First-principles data

HSE06 run on β-Ga2O3 (C2/m), N interstitial (N_i), charge 0, spin 1/2, about C1 symmetry, nucleus: O with 3 Ga at 1.83 to 1.95 Å, 2.74 Å from the atom with the most spin finished: principal ¹⁷O hyperfine value (smallest in size) = -6.12 MHz, principal ¹⁷O hyperfine value (middle in size) = -6.24 MHz, principal ¹⁷O hyperfine value (largest in size) = -12.7 MHz, core-polarization part of the isotropic ¹⁷O hyperfine coupling = 1.35 MHz
HSE06 run on InGaZnO4 (P2/m), interstitial H next to interstitial O, Ga and Zn ordered in rows, charge 0, spin 1/2, about C1 symmetry, nucleus: O with 1 Ga at 1.84 Å and 2 Zn at 1.95 to 2.02 Å, 2.33 Å from the atom with the most spin (remark: this charge is never the stable one) finished: principal ¹⁷O hyperfine value (smallest in size) = -25.7 MHz, principal ¹⁷O hyperfine value (middle in size) = -26.0 MHz, principal ¹⁷O hyperfine value (largest in size) = -122 MHz, core-polarization part of the isotropic ¹⁷O hyperfine coupling = 27.1 MHz
HSE06 run on alpha-quartz SiO2, B–As complex (B_Si–As_Si), charge +1, spin 1/2, about C1 symmetry, nucleus: O with 2 Si at 1.61 to 1.63 Å, 2.63 Å from the atom with the most spin (remark: HSE06, which gave the structure, may spread the hole too far) finished: principal ¹⁷O hyperfine value (smallest in size) = -3.16 MHz, principal ¹⁷O hyperfine value (middle in size) = -3.22 MHz, principal ¹⁷O hyperfine value (largest in size) = -21.2 MHz, core-polarization part of the isotropic ¹⁷O hyperfine coupling = 4.74 MHz
HSE06 run on alpha-Al2O3 (R-3c), Si on Al's site next to a vacancy of O, charge -2, spin 1/2, about C1 symmetry, nucleus: O with 4 Al at 1.87 to 1.94 Å, 3.36 Å from the atom with the most spin finished: principal ¹⁷O hyperfine value (smallest in size) = -15.0 MHz, principal ¹⁷O hyperfine value (middle in size) = -15.1 MHz, principal ¹⁷O hyperfine value (largest in size) = -21.4 MHz, core-polarization part of the isotropic ¹⁷O hyperfine coupling = 1.32 MHz
HSE06 run on HfZrO4 (Pc), La atom occupying a Hf lattice site (La_Hf), polar orthorhombic phase, Hf and Zr in alternate (001) planes, charge +1, spin 1, about C1 symmetry, nucleus: O with 1 O at 2.08 Å, 1 Hf at 2.11 Å, 1 Zr at 2.12 Å and 1 La at 2.32 Å, 5.25 Å from the atom with the most spin (remark: a lower, rearranged state exists; the defect's images may have set the spin's place) finished: principal ¹⁷O hyperfine value (smallest in size) = 14.3 MHz, principal ¹⁷O hyperfine value (middle in size) = 14.6 MHz, principal ¹⁷O hyperfine value (largest in size) = -117 MHz, core-polarization part of the isotropic ¹⁷O hyperfine coupling = 37.8 MHz
HSE06 run on 4H-SiC, O–O complex (O_i–O_C), 4H polytype, charge +1, spin 1/2, on the hexagonal site of C, about Cs symmetry, nucleus: O with 1 C at 1.43 Å and 1 Si at 1.59 Å, part of the defect, 2.39 Å from the atom with the most spin (remark: this charge is never the stable one) finished: principal ¹⁷O hyperfine value (smallest in size) = -29.9 MHz, principal ¹⁷O hyperfine value (middle in size) = -30.0 MHz, principal ¹⁷O hyperfine value (largest in size) = -40.0 MHz, core-polarization part of the isotropic ¹⁷O hyperfine coupling = 2.06 MHz
HSE06 run on anatase (TiO2), Cu atom occupying a Ti lattice site (Cu_Ti), charge +2, spin 5/2, about Cs symmetry, nucleus: O with 3 Ti at 1.91 to 2.01 Å, 3.78 Å from the atom with the most spin, mean of 2 alike (remark: a lower, rearranged state exists) finished: principal ¹⁷O hyperfine value (smallest in size) = -0.31 MHz, principal ¹⁷O hyperfine value (middle in size) = -0.46 MHz, principal ¹⁷O hyperfine value (largest in size) = -4.78 MHz, core-polarization part of the isotropic ¹⁷O hyperfine coupling = 1.20 MHz
HSE06 run on monoclinic HfO2 (P21/c), Co atom occupying a Hf lattice site (Co_Hf), charge +1, spin 1, about C1 symmetry, nucleus: O with 3 Hf at 2.04 to 2.17 Å, 4.01 Å from the atom with the most spin (remark: a lower, rearranged state exists; the ground state is unsure) finished: principal ¹⁷O hyperfine value (smallest in size) = -0.46 MHz, principal ¹⁷O hyperfine value (middle in size) = -0.63 MHz, principal ¹⁷O hyperfine value (largest in size) = -10.9 MHz, core-polarization part of the isotropic ¹⁷O hyperfine coupling = 2.76 MHz